Relaxed structures from a DFT study of interstitial Zr at the 90° Shockley partial in Si (Fd-3m)

They can include metastable forms and reference structures, such as a clean host or a free molecule. Learned potentials proposed many of the starting structures, and made any amorphous part.

The defect in the dipole's cell (Si576Zr, charge +1, net moment 1 μB), relaxed in r2SCAN:
577
Lattice="18.8602 -18.9094 0.0129 21.0645 18.9094 -0.0214 0 0 15.3992" pbc="T T T"
Si 19.635 -16.153 0.02
Si 21.822 -15.344 0.022
Si 15.044 -13.024 0.014
Si 21.735 -12.986 0.017
Si 17.274 -12.22 0.016
Si 23.921 -12.153 0.016
Si 10.536 -9.853 0.023
Si 17.255 -9.852 0.015
Si 23.907 -9.809 0.014
Si 19.484 -9.061 0.015
Si 19.524 -6.7 0.017
Si 26.152 -6.68 0.008
Si 8.262 -5.878 0.013
Si 15.074 -5.903 0.011
Si 21.755 -5.905 0.016
Si 28.369 -5.915 0.025
Si 28.462 -3.566 0.043
Si 8.192 -3.505 0.002
Si 15.175 -3.536 0.011
Si 21.864 -3.549 0.018
Si 3.69 -2.753 0.02
Si 17.45 -2.765 0.013
Si 24.097 -2.747 0.017
Si 17.738 -0.416 0.021
Si 24.317 -0.395 0.022
Si 1.09 0.395 0.03
Si 19.976 0.388 0.009
Si 26.555 0.404 0.013
Si 20.245 2.737 0.016
Si 26.899 2.749 0.033
Si 33.954 2.654 0.022
Si 7.332 2.794 0.005
Si 13.735 2.888 0.023
Si 22.486 3.546 0.02
Si 15.946 3.592 0.014
Si 16.012 5.926 0.013
Si 22.604 5.903 0.013
Si 29.298 5.885 0.041
Si 18.225 6.686 0.009
Si 24.842 6.694 0.019
Si 31.56 6.653 0.03
Si 18.259 9.028 0.009
Si 11.643 9.06 -0.008
Si 24.886 9.057 0.008
Si 13.853 9.806 0.023
Si 20.461 9.835 0.002
Si 27.119 9.845 0.017
Si 20.438 12.189 -0.001
Si 27.104 12.217 0.003
Si 16.072 12.82 0.029
Si 22.641 12.992 -0.004
Si 22.552 15.35 -0.007
Si 18.16 16.1 -0.006
Si 34.923 -3.78 0.082
Si 30.675 -2.796 0.103
Si 3.354 -0.396 0.082
Si 7.628 0.431 0.075
Si 29.183 3.509 0.108
Si 13.844 12.138 0.051
Si 13.346 0.606 0.271
Si 31.187 -0.508 0.454
Si 11.131 0.615 1.262
Si 33.342 -0.626 1.725
Si 11.727 -3.425 1.811
Si 10.568 2.866 1.765
Si 16.293 -16.164 1.931
Si 18.501 -15.353 1.936
Si 18.411 -12.996 1.939
Si 25.02 -12.953 1.927
Si 13.885 -12.266 1.94
Si 20.621 -12.2 1.939
Si 13.89 -9.871 1.932
Si 20.597 -9.844 1.937
Si 27.19 -9.812 1.911
Si 16.131 -9.071 1.943
Si 29.409 -9.093 1.928
Si 22.808 -9.04 1.94
Si 29.415 -6.773 1.935
Si 16.171 -6.694 1.946
Si 22.845 -6.69 1.939
Si 9.438 -6.629 1.934
Si 18.42 -5.915 1.945
Si 25.062 -5.904 1.932
Si 11.692 -5.825 1.874
Si 25.163 -3.552 1.935
Si 4.843 -3.527 1.95
Si 33.775 -2.921 1.927
Si 20.778 -2.76 1.944
Si 14.065 -2.707 1.916
Si 27.594 -0.414 1.921
Si 23.242 0.406 1.941
Si 37.716 0.391 1.908
Si 16.957 2.742 1.944
Si 4.07 2.765 1.936
Si 32.693 3.361 1.943
Si 19.183 3.531 1.945
Si 6.221 3.613 1.909
Si 12.702 3.724 1.927
Si 32.709 5.787 1.921
Si 19.294 5.883 1.937
Si 25.953 5.903 1.948
Si 12.727 6.031 1.935
Si 14.945 6.722 1.938
Si 21.512 6.692 1.938
Si 8.338 6.774 1.866
Si 14.958 9.048 1.945
Si 21.558 9.05 1.932
Si 28.252 9.06 1.948
Si 17.171 9.788 1.947
Si 23.778 9.852 1.932
Si 23.763 12.215 1.926
Si 19.33 12.967 1.926
Si 25.983 13.018 1.928
Si 19.249 15.32 1.925
Si 21.423 16.139 1.92
Si 21.09 18.495 1.921
Si 9.423 -9.032 1.952
Si 31.606 -6.004 1.999
Si 18.526 -3.552 1.95
Si 27.382 -2.775 1.954
Si 7.066 -2.7 1.959
Si 14.528 -0.378 2.018
Si 21.001 -0.405 1.954
Si 4.481 0.42 2.002
Si 16.747 0.389 1.972
Si 30.339 2.645 2.006
Si 23.567 2.753 1.953
Si 25.838 3.537 1.975
Si 28.213 6.671 1.983
Si 17.159 12.116 1.963
Si 31.591 -3.674 2.05
Si 6.793 -0.335 2.111
Si 29.829 0.322 2.208
Si 11.233 -0.342 3.47
Si 34.305 0.325 3.695
Si 9.459 3.687 3.7
Si 26.091 -9.065 3.845
Si 12.776 -9.037 3.85
Si 12.798 -6.636 3.829
Si 10.666 -2.649 3.759
Si 36.601 -0.431 3.786
Si 1.102 0.406 3.846
Si 26.521 0.375 3.823
Si 33.979 2.684 3.832
Si 13.674 2.777 3.835
Si 36.197 3.524 3.834
Si 9.443 6.011 3.769
Si 22.632 12.986 3.848
Si 22.54 15.342 3.843
Si 18.13 16.131 3.834
Si 19.631 -16.147 3.866
Si 21.819 -15.341 3.87
Si 15.059 -13.018 3.859
Si 21.727 -12.991 3.865
Si 17.282 -12.218 3.863
Si 23.92 -12.191 3.862
Si 10.546 -9.873 3.863
Si 17.263 -9.853 3.863
Si 23.891 -9.848 3.861
Si 19.49 -9.063 3.863
Si 19.53 -6.703 3.864
Si 26.103 -6.737 3.857
Si 28.319 -6.034 3.855
Si 15.061 -5.877 3.87
Si 21.757 -5.906 3.864
Si 8.327 -5.796 3.869
Si 28.348 -3.726 3.863
Si 21.866 -3.552 3.863
Si 34.844 -3.638 3.874
Si 15.135 -3.5 3.878
Si 8.318 -3.382 3.858
Si 3.669 -2.757 3.865
Si 17.43 -2.753 3.879
Si 24.094 -2.756 3.86
Si 3.336 -0.4 3.87
Si 17.707 -0.403 3.944
Si 24.3 -0.402 3.854
Si 13.43 0.419 3.911
Si 19.969 0.387 3.909
Si 20.249 2.735 3.873
Si 26.963 2.708 3.89
Si 7.285 2.897 3.862
Si 15.892 3.538 3.863
Si 22.488 3.548 3.875
Si 29.341 5.829 3.909
Si 15.988 5.887 3.861
Si 22.613 5.909 3.863
Si 31.597 6.629 3.856
Si 18.208 6.655 3.864
Si 24.851 6.708 3.866
Si 11.637 6.771 3.856
Si 18.252 8.997 3.864
Si 11.639 9.091 3.861
Si 24.903 9.078 3.856
Si 13.859 9.809 3.869
Si 20.449 9.826 3.856
Si 27.14 9.885 3.862
Si 13.851 12.133 3.89
Si 20.432 12.181 3.851
Si 27.149 12.271 3.851
Si 16.037 12.929 3.86
Si 30.488 -2.873 3.991
Si 29.3 3.428 3.964
Si 7.7 0.609 4.127
Si 29.932 -0.617 4.443
Si 9.903 0.609 5.128
Si 27.738 -0.598 5.548
Si 10.435 2.854 5.633
Si 11.717 -3.437 5.745
Si 33.455 -0.442 5.7
Si 37.716 0.391 5.707
Si 8.35 6.752 5.72
Si 21.115 18.507 5.747
Si 16.292 -16.163 5.786
Si 18.498 -15.358 5.794
Si 18.408 -12.999 5.793
Si 25.015 -12.941 5.802
Si 13.935 -12.211 5.784
Si 20.617 -12.207 5.793
Si 20.59 -9.851 5.792
Si 13.917 -9.835 5.773
Si 27.194 -9.824 5.766
Si 16.153 -9.052 5.787
Si 22.799 -9.056 5.787
Si 29.401 -9.064 5.797
Si 9.429 -9.048 5.79
Si 16.19 -6.685 5.785
Si 22.83 -6.709 5.791
Si 29.406 -6.741 5.803
Si 9.44 -6.645 5.788
Si 31.616 -6.013 5.824
Si 18.437 -5.91 5.79
Si 25.043 -5.934 5.784
Si 11.687 -5.835 5.768
Si 18.548 -3.552 5.791
Si 25.115 -3.597 5.79
Si 4.828 -3.537 5.781
Si 27.327 -2.882 5.774
Si 20.802 -2.757 5.795
Si 33.728 -2.811 5.768
Si 7.037 -2.7 5.774
Si 14.025 -2.703 5.827
Si 21.073 -0.408 5.811
Si 4.312 0.413 5.826
Si 23.313 0.401 5.804
Si 16.938 2.736 5.794
Si 4.063 2.776 5.787
Si 23.588 2.752 5.793
Si 19.171 3.517 5.791
Si 25.857 3.537 5.792
Si 32.845 3.501 5.782
Si 6.222 3.634 5.806
Si 12.648 3.582 5.761
Si 12.694 5.928 5.769
Si 19.292 5.869 5.784
Si 25.961 5.903 5.786
Si 32.78 5.876 5.773
Si 14.911 6.679 5.782
Si 21.509 6.686 5.784
Si 28.215 6.681 5.799
Si 14.941 9.016 5.787
Si 21.557 9.045 5.778
Si 28.253 9.064 5.783
Si 17.151 9.789 5.774
Si 23.775 9.847 5.778
Si 17.141 12.13 5.764
Si 23.759 12.208 5.771
Si 19.32 12.974 5.767
Si 25.975 13.012 5.77
Si 19.24 15.331 5.757
Si 21.421 16.145 5.763
Si 31.6 -3.691 5.862
Si 6.524 -0.368 5.887
Si 16.583 0.395 5.867
Si 30.621 2.678 5.861
Si 14.261 -0.342 5.96
Si 31.265 0.369 6.066
Si 9.811 -0.372 7.313
Si 10.416 -2.679 7.6
Si 26.808 0.342 7.584
Si 34.534 0.36 7.596
Si 9.455 3.679 7.593
Si 9.434 6.003 7.648
Si 19.622 -16.152 7.727
Si 21.813 -15.347 7.727
Si 15.066 -13.004 7.715
Si 21.73 -12.989 7.72
Si 17.287 -12.206 7.721
Si 23.917 -12.157 7.719
Si 10.551 -9.865 7.718
Si 17.265 -9.84 7.718
Si 23.901 -9.815 7.716
Si 12.787 -9.055 7.7
Si 19.493 -9.053 7.719
Si 26.109 -9.032 7.693
Si 12.822 -6.669 7.68
Si 19.534 -6.692 7.721
Si 26.14 -6.691 7.71
Si 8.264 -5.876 7.709
Si 15.079 -5.901 7.712
Si 21.765 -5.899 7.72
Si 28.354 -5.928 7.728
Si 34.85 -3.665 7.652
Si 28.408 -3.583 7.733
Si 8.193 -3.503 7.7
Si 15.18 -3.535 7.713
Si 21.881 -3.541 7.725
Si 17.457 -2.764 7.718
Si 3.69 -2.748 7.72
Si 24.121 -2.745 7.72
Si 17.751 -0.416 7.73
Si 24.481 -0.404 7.668
Si 36.738 -0.427 7.656
Si 1.079 0.398 7.737
Si 19.997 0.383 7.723
Si 20.248 2.733 7.715
Si 27.011 2.707 7.673
Si 34.007 2.689 7.707
Si 7.33 2.795 7.705
Si 13.731 2.888 7.723
Si 22.488 3.541 7.71
Si 29.314 3.457 7.709
Si 36.212 3.539 7.705
Si 15.94 3.594 7.714
Si 29.349 5.85 7.703
Si 16.008 5.927 7.71
Si 22.607 5.899 7.708
Si 31.603 6.641 7.695
Si 11.638 6.745 7.69
Si 18.224 6.68 7.701
Si 24.844 6.692 7.705
Si 18.261 9.017 7.69
Si 11.64 9.07 7.698
Si 24.888 9.057 7.702
Si 13.857 9.799 7.711
Si 20.458 9.84 7.699
Si 27.118 9.853 7.701
Si 13.85 12.124 7.725
Si 20.438 12.195 7.691
Si 27.104 12.223 7.695
Si 16.043 12.907 7.674
Si 22.64 12.998 7.694
Si 22.553 15.355 7.689
Si 18.133 16.12 7.676
Si 30.627 -2.874 7.822
Si 3.347 -0.392 7.788
Si 7.627 0.433 7.775
Si 13.34 0.605 7.972
Si 31.16 -0.614 8.219
Si 11.128 0.615 8.962
Si 33.338 -0.655 9.318
Si 11.727 -3.424 9.51
Si 10.566 2.865 9.465
Si 18.41 -12.997 9.645
Si 25.02 -12.952 9.629
Si 13.889 -12.263 9.638
Si 20.621 -12.199 9.644
Si 13.893 -9.867 9.633
Si 20.601 -9.841 9.642
Si 27.189 -9.809 9.616
Si 16.135 -9.067 9.645
Si 29.402 -9.08 9.638
Si 9.425 -9.029 9.634
Si 22.812 -9.035 9.644
Si 29.409 -6.754 9.649
Si 16.177 -6.69 9.649
Si 22.856 -6.683 9.645
Si 9.439 -6.627 9.63
Si 18.427 -5.91 9.647
Si 25.075 -5.892 9.639
Si 11.693 -5.823 9.572
Si 4.841 -3.527 9.648
Si 25.185 -3.539 9.649
Si 33.79 -2.943 9.587
Si 20.797 -2.755 9.649
Si 14.064 -2.706 9.615
Si 21.081 -0.406 9.643
Si 27.68 -0.411 9.634
Si 23.367 0.39 9.607
Si 37.693 0.384 9.619
Si 16.957 2.746 9.642
Si 23.594 2.745 9.62
Si 4.069 2.765 9.638
Si 32.703 3.367 9.619
Si 19.184 3.532 9.639
Si 25.865 3.516 9.596
Si 6.22 3.615 9.611
Si 12.7 3.724 9.627
Si 32.716 5.792 9.62
Si 19.293 5.885 9.631
Si 25.965 5.89 9.616
Si 12.727 6.03 9.634
Si 14.944 6.721 9.636
Si 21.513 6.692 9.63
Si 28.216 6.681 9.619
Si 8.337 6.776 9.57
Si 14.958 9.046 9.638
Si 21.557 9.05 9.625
Si 28.252 9.067 9.62
Si 17.171 9.786 9.61
Si 23.778 9.851 9.625
Si 17.16 12.113 9.581
Si 23.762 12.214 9.621
Si 19.328 12.97 9.615
Si 25.983 13.018 9.624
Si 19.243 15.323 9.598
Si 21.418 16.14 9.611
Si 21.076 18.496 9.633
Si 16.287 -16.17 9.653
Si 18.496 -15.355 9.657
Si 31.624 -6.064 9.684
Si 31.635 -3.756 9.722
Si 18.539 -3.547 9.653
Si 27.41 -2.759 9.67
Si 7.064 -2.701 9.658
Si 14.527 -0.378 9.716
Si 4.48 0.42 9.705
Si 16.745 0.392 9.669
Si 30.355 2.677 9.684
Si 6.793 -0.335 9.811
Si 29.892 0.362 9.879
Si 11.232 -0.343 11.169
Si 34.17 0.226 11.378
Si 9.459 3.684 11.4
Si 12.773 -9.032 11.546
Si 26.115 -9.024 11.549
Si 12.797 -6.631 11.528
Si 34.929 -3.768 11.459
Si 10.665 -2.65 11.458
Si 36.546 -0.445 11.5
Si 1.104 0.404 11.547
Si 33.901 2.62 11.539
Si 13.676 2.777 11.532
Si 22.504 3.542 11.55
Si 9.443 6.008 11.469
Si 24.857 6.698 11.543
Si 31.568 6.656 11.521
Si 18.247 9.01 11.547
Si 24.904 9.071 11.545
Si 27.141 9.877 11.549
Si 20.428 12.178 11.542
Si 27.147 12.265 11.545
Si 16.07 12.828 11.51
Si 22.63 12.982 11.545
Si 22.533 15.338 11.537
Si 18.154 16.121 11.526
Si 19.642 -16.147 11.571
Si 21.828 -15.334 11.574
Si 15.032 -13.05 11.561
Si 21.736 -12.981 11.567
Si 17.265 -12.236 11.568
Si 23.931 -12.173 11.564
Si 10.539 -9.851 11.558
Si 17.255 -9.865 11.565
Si 23.912 -9.823 11.563
Si 19.486 -9.067 11.566
Si 19.534 -6.704 11.566
Si 26.151 -6.68 11.564
Si 15.06 -5.875 11.569
Si 21.764 -5.9 11.568
Si 28.368 -5.923 11.574
Si 8.325 -5.798 11.564
Si 28.47 -3.576 11.587
Si 15.136 -3.498 11.576
Si 21.884 -3.544 11.571
Si 8.316 -3.384 11.556
Si 3.665 -2.763 11.564
Si 17.431 -2.75 11.575
Si 30.679 -2.802 11.644
Si 24.121 -2.741 11.571
Si 3.337 -0.404 11.572
Si 17.721 -0.401 11.629
Si 24.379 -0.39 11.575
Si 13.428 0.42 11.608
Si 19.992 0.388 11.581
Si 26.63 0.409 11.557
Si 20.26 2.739 11.561
Si 26.915 2.757 11.559
Si 7.286 2.895 11.562
Si 15.894 3.542 11.562
Si 29.19 3.539 11.552
Si 36.153 3.479 11.565
Si 15.988 5.892 11.561
Si 22.616 5.904 11.551
Si 29.302 5.904 11.569
Si 18.207 6.665 11.556
Si 11.637 6.767 11.555
Si 11.638 9.086 11.559
Si 13.861 9.791 11.573
Si 20.45 9.824 11.551
Si 13.859 12.109 11.59
Si 30.984 -0.463 11.773
Si 7.702 0.606 11.827
Si 9.905 0.608 12.829
Si 10.437 2.852 13.332
Si 11.716 -3.436 13.443
Si 37.705 0.372 13.398
Si 8.353 6.753 13.418
Si 21.114 18.5 13.445
Si 16.294 -16.183 13.485
Si 18.501 -15.362 13.494
Si 18.407 -13.003 13.492
Si 25.019 -12.939 13.5
Si 13.912 -12.236 13.484
Si 20.619 -12.202 13.492
Si 13.896 -9.848 13.472
Si 20.598 -9.844 13.491
Si 27.198 -9.822 13.464
Si 16.139 -9.066 13.485
Si 29.403 -9.064 13.492
Si 9.42 -9.041 13.49
Si 22.811 -9.038 13.486
Si 16.18 -6.694 13.483
Si 22.853 -6.685 13.491
Si 29.412 -6.74 13.501
Si 9.435 -6.64 13.487
Si 31.622 -6.027 13.529
Si 18.429 -5.916 13.487
Si 25.072 -5.889 13.488
Si 11.685 -5.833 13.467
Si 18.541 -3.556 13.487
Si 4.826 -3.546 13.48
Si 25.178 -3.538 13.498
Si 33.913 -3.258 13.472
Si 20.794 -2.757 13.489
Si 27.415 -2.78 13.51
Si 7.034 -2.705 13.473
Si 14.024 -2.701 13.524
Si 33.786 -1.014 13.451
Si 21.06 -0.406 13.496
Si 27.632 -0.429 13.522
Si 4.319 0.412 13.522
Si 23.292 0.409 13.485
Si 16.945 2.738 13.49
Si 4.073 2.776 13.485
Si 23.569 2.76 13.49
Si 30.207 2.781 13.53
Si 19.179 3.525 13.484
Si 6.229 3.635 13.505
Si 12.651 3.578 13.46
Si 25.828 3.556 13.492
Si 32.639 3.571 13.484
Si 12.698 5.923 13.466
Si 19.292 5.881 13.481
Si 25.943 5.917 13.485
Si 32.706 5.936 13.475
Si 14.913 6.679 13.487
Si 21.515 6.683 13.479
Si 28.195 6.695 13.501
Si 14.942 9.017 13.497
Si 21.557 9.042 13.475
Si 28.243 9.073 13.485
Si 17.157 9.777 13.476
Si 23.778 9.838 13.474
Si 17.151 12.112 13.468
Si 23.757 12.201 13.468
Si 19.327 12.96 13.468
Si 25.975 13.001 13.47
Si 19.245 15.314 13.459
Si 21.422 16.138 13.464
Si 31.644 -3.701 13.564
Si 6.527 -0.371 13.586
Si 16.587 0.397 13.554
Zr 32.419 0.987 13.556
Si 14.264 -0.34 13.654
Si 29.858 0.353 13.725
Si 9.813 -0.373 15.014
Si 10.415 -2.68 15.3
Si 36.743 -0.445 15.349
Si 9.457 3.677 15.291
Si 9.436 6 15.345
Si 12.778 -9.058 15.402
Si 26.115 -9.023 15.389
Si 12.817 -6.671 15.378
Si 34.516 0.296 15.374
Si 36.183 3.513 15.375
Si 11.641 6.737 15.385
